Computed values

rutile TiO2 in P42/mnm, Y on Ti's site, net spin 1 μB at charge 0 and 0 μB at charge -1 | DD-r2SCAN (remark: depends on the cell's size; such values missed their lab check) | effective phonon energy ħΩ in charge state 0, along the 0/-1 configuration coordinate: 33 meV | reorganisation energy λ for q = -1, starting at the q = 0 equilibrium geometry: 1.38 eV | Huang–Rhys factor S for relaxation in charge state -1 from the geometry of charge state 0: 33 | effective phonon energy ħΩ in charge state -1, along the 0/-1 configuration coordinate: 36 meV | PL band width W(0 K) for electron capture by the 0 state: 0.58 eV